Computed values

Q: What does DFT (PBEsol) give for Zr4TaC5 in I4/mmm, no. 139 ([100] axis strained uniaxially by +1.6%)?
A: The lattice parameter c is 23.04 Å, the density is 8.079 g cm⁻³, the average nearest-neighbor distance ⟨dNN⟩ is 2.275 Å, the distance from carbon to the closest atom in its first coordination shell is 2.213 Å, the first-shell C bond distance (max.) is 2.381 Å and the mean strain normal to the load axis is -0.345 %.